Computed values

Within r2SCAN meta-GGA, Ag4Hg3Sn2Se9 in P1 is found to have a r2SCAN-calculated ε_inf of 9.30. Within r2SCAN meta-GGA, Hg₃In₂Te₆ in C2, No. 5 is found to have a r2SCAN-calculated ε_inf of 10.70. Within r2SCAN meta-GGA, KCuZrS₃ in Cmcm, No. 63 is found to have a r2SCAN-calculated ε_inf of 7.10. Within r2SCAN meta-GGA, Ba₂S₃ in I4₁md, No. 109 is found to have a r2SCAN-calculated ε_inf of 4.90. Within r2SCAN meta-GGA, MgZn4O5 in P3m1 is found to have a r2SCAN-calculated ε_inf of 3.95. Within r2SCAN meta-GGA, PbCd₆O₈ in Fm3̄m, No. 225 is found to have a r2SCAN-calculated ε_inf of 5.19. Mg2CdSe3 in C2/c was studied in r2SCAN meta-GGA, where its r2SCAN-calculated ε_inf equals 6.89. Within r2SCAN meta-GGA, palladium(II) sulfite (PdSO₃) in P2₁/m, No. 11 is found to have a r2SCAN-calculated ε_inf of 4.88. Within r2SCAN meta-GGA, CaGeSe₂ in Pm, No. 6 is found to have a r2SCAN-calculated ε_inf of 10.77. Within r2SCAN meta-GGA, Dy3TaO7 in C2221 is found to have a r2SCAN-calculated ε_inf of 4.23. low-temperature lithium orthoarsenate was studied in r2SCAN meta-GGA, where its r2SCAN-calculated ε_inf equals 2.66. Within r2SCAN meta-GGA, ZnIn₃AsSe₄ in P1, No. 1 is found to have a r2SCAN-calculated ε_inf of 7.58. Within r2SCAN meta-GGA, α-strontium metasilicate is found to have a r2SCAN-calculated ε_inf of 2.63. Ti(CO3)2 in P21/c was studied in r2SCAN meta-GGA, where its r2SCAN-calculated ε_inf equals 3.95. wurtzite cadmium monosulfide in P6₃mc, No. 186 was studied in r2SCAN meta-GGA, where its r2SCAN-calculated ε_inf equals 5.39. As measured, CdS (P63mc) has an electronic permittivity of 5.26. Within r2SCAN meta-GGA, PrCuS2 in P21/c is found to have a r2SCAN-calculated ε_inf of 8.58.